Compound	Space group	System	Functional	Remark	Result
Os	P63/mmc	interstitial C, under 1 bar each of CH4 and H2, if no compound forms	r²SCAN	this method missed its lab check on heats of solution	log10 of the solubility in C atoms per host atom (100 °C) -50.8; log10 of the solubility in C atoms per host atom (400 °C) -25.9; log10 of the solubility in C atoms per host atom (800 °C) -14.1
fluorinated hexagonal La2O3(0001) with F in a reconstructed form, loaded with 5.0 HF molecules per nm²	-	removal of one surface atom as H2O(g), simulation cell with a 1.20 nm² cross-section parallel to the surface	rev-vdW-DF2//r2SCAN+rVV10	not checked against measurements; a rebuilt layer, which a real surface needn't reach; an upper bound	removal energy (at the easiest site found, with any ligands taken from the surface) 1.34 eV
Ni2Al3	P-3m1	O at a vacancy of Ni near Ni on Al's site, replacing one 1a Al atom	r2SCAN + defect scattering theory	not checked against measurements; it's magnetic in only some functionals	residual resistivity in the dilute limit (averaged over directions) 39.6 μΩ cm per at.%; residual resistivity in the dilute limit (along a) 33.9 μΩ cm per at.%; residual resistivity in the dilute limit (along c) 51.1 μΩ cm per at.%
indium gallium oxide (amorphous, 1 In per 5 Ga)	-	O atom (bonded to 1 In and 2 Ga; to 1 In and 3 Ga without the defect; 2.66 Å from the defect) at an O vacancy holding one H (charge -1; as H on metal; the missing O was bonded to 3 Ga; nearest metals Ga at 2.0 Å, Ga at 2.2 Å, Ga at 2.2 Å, Ga at 3.4 Å and In at 3.5 Å)	r²SCAN	not checked against measurements; a learned potential made the glass; it may ionize in a larger cell; metals trap two of the electrons, and in HSE06 such forms are almost never as stable as charge +1; without the cell's charged background, about 0.2 eV higher per unit of positive charge; with the core hole its sign may differ	initial-state O 1s binding-energy shift (relative to its element's mean in the defect-free film) -0.04 eV; initial-state O 1s binding-energy shift (relative to the same atom without the defect) -0.32 eV
SiH3 on (CH3)3CN-precovered Mo(321) (3.0 (CH3)3CN/nm²)	-	1.67 nm² of surface per periodic cell	RPBE//rev-vdW-DF2	the same calculation in rev-vdW-DF2 missed its lab check on clean surfaces; the layer has a lower arrangement that the search missed; the search may have missed a lower arrangement of the layer; the clean surface's cell may differ in width	change in adsorption energy from the clean surface (positive if weaker) 0.17 eV
a-LaAlO3	-	reaction Al-O + H2 → Al-H + H-O of one molecule with one Al-O bond, for one 1.78 Å Al–O bond chosen for a low-energy transition state, attacked Al bonded to 4 O, leaving O bonded to 3 Al and 1 La at 91°, 92° and 175° to that bond	r2SCAN+rVV10	barely checked against measurements; a learned potential made the glass; probably about 0.2 eV too low, to judge by coupled cluster on molecules; the search is unsure in glasses with a metal; the attacked bond doesn't fully break	transition-state energy (relative to the free gas and the empty glass) 0.89 eV; activation barrier (from the molecule's lowest state beside the bond) 0.91 eV
one Na atom on free-standing graphene with a single C vacancy, at 4% biaxial tension	-	-	rev-vdW-DF2 on r2SCAN+rVV10 geometries	the same calculation in r2SCAN+rVV10 missed its lab check	binding energy (at its deepest site, against the free atom, positive if bound) 2.25 eV; energy relative to the free atom (at the transition state for passing through) 1.86 eV; energy relative to an adatom on the pristine sheet (at its deepest site) -1.16 eV; energy relative to an adatom on the pristine sheet (at the transition state for passing through) 2.95 eV
indium zinc oxide (amorphous, 1 In per 5 Zn)	-	O atom (bonded to 4 Zn at 1.91 to 2.14 Å), non-defective cell, melt-quench realization 5	LAK on r2SCAN geometries	such values missed their lab check; a learned potential made the glass	quadrupole coupling C_Q of ¹⁷O 2.69 MHz
gaseous sulfur tetrafluoride (SF4)	-	F atom (bonded to S; F-S 1.66 Å; one of 2 alike), isolated-molecule calculation	CCSD(T) with a fixed core hole on r2SCAN+rVV10 geometries	-	core-level F 1s binding-energy shift (relative to F bonded to H in gaseous HF) -1.50 eV
Ge/Sn co-substituted ZrO2 (monoclinic, P21/c) with cation fractions of 3.12% and 3.12%, respectively	-	no applied stress, one SQS realization with cell contents Zr30GeSnO64	r2SCAN+rVV10	-	mean static permittivity (at fixed strain) 19.7; lowest principal static permittivity (at fixed strain) 16.2; middle principal static permittivity (at fixed strain) 20.2; highest principal static permittivity (at fixed strain) 22.6
interstitial H in amorphous In-Ga-Zn oxide (In:Ga:Zn = 1:2:1)	-	171-atom sample no. 8, Fermi level at the conduction band minimum, against ½H2	HISS	a learned potential made the glass; the activation energy is too high, to judge by measurements	lowest formation energy plus long-range migration barrier (charge +1) 0.85 eV
AbbA BaaB-stacked GaSe-type In2SSe bilayer, upper layer S-In-In-Se and lower layer Se-In-In-S from the bottom	-	site order: bottom to top, uppercase = anion	r2SCAN+rVV10	not checked against measurements	interlayer spacing between the facing atomic planes 3.012 Å; interlayer shear mode of rigid layers 14.7 cm-1; interlayer breathing mode of rigid layers 26.0 cm-1